Ti4WIr3 in I4/mmm | r²SCAN, with independent particles | k_film(248 nm): 3.41 | film RI at 248 nm: 2.23
La3Sb2S in P-3m1 | r²SCAN+rVV10, with independent particles | k_film(248 nm): 1.70 | film RI at 248 nm: 2.28
N1 Sc1 Zr1 in P6̄m2, hexagonal | r²SCAN, with independent particles | k_film(248 nm): 1.34 | film RI at 248 nm: 2.06
ullmannite-type PdSbS in P2₁3, cubic | r²SCAN+rVV10, with independent particles | k_film(248 nm): 2.00 | film RI at 248 nm: 1.77
Cu1 Fe2 Nb3 O12 in P1̄, triclinic | r²SCAN+U with the gap of HSE06, with independent particles | k_film(248 nm): 0.61 | film RI at 248 nm: 2.30
TiWB2 in Amm2 | r²SCAN, with independent particles | k_film(248 nm): 2.49 | film RI at 248 nm: 2.67
Ba3 Ir2 Ni1 O9 in P6₃/mmc, hexagonal | r²SCAN, with independent particles | k_film(248 nm): 1.06 | film RI at 248 nm: 2.62
BaCaPb in Pnma | r²SCAN+rVV10 with the gap of HSE06, with independent particles | k_film(248 nm): 1.81 | film RI at 248 nm: 1.18
Au5 Sr2 Zn5 in Pmmm, orthorhombic | r²SCAN, with independent particles | k_film(248 nm): 1.74 | film RI at 248 nm: 1.55
Ag3 Ge1 Te4 in I4̄2m, tetragonal | r²SCAN+rVV10, with independent particles | k_film(248 nm): 1.73 | film RI at 248 nm: 2.44
CuSn4S8 in F-43m | r²SCAN, with independent particles | k_film(248 nm): 1.71 | film RI at 248 nm: 3.02
Lu7 Pd2 Te2 in Imm2, orthorhombic | r²SCAN+rVV10, with independent particles | k_film(248 nm): 1.91 | film RI at 248 nm: 2.21
Si2TeSe in R-3m | r²SCAN, with independent particles | k_film(248 nm): 2.21 | film RI at 248 nm: 0.75
Pd1 S1 Sn1 in P2₁3, cubic | r²SCAN with the gap of HSE06, with independent particles | k_film(248 nm): 2.13 | film RI at 248 nm: 1.76
Fe11Co5 in P4/mmm | r²SCAN, with independent particles | k_film(248 nm): 2.60 | film RI at 248 nm: 1.10
Cu3 Ge5 K2 O14 in P1̄, triclinic | r²SCAN+U with the gap of HSE06, with independent particles | k_film(248 nm): 0.15 | film RI at 248 nm: 2.01